{"compound": "hexagonal intermetallic ZrTi₅", "space_group": "#187", "system": "at 5 GPa", "method": "DFT (PBEsol)", "density of states within about 0.2 eV of the Fermi energy [states/eV per atom]": 0.975}
{"compound": "tetragonal potassium rubidium hydride KRbH₂", "space_group": "#123", "method": "DFT (PBEsol)", "computed direct band gap [eV]": 3.238}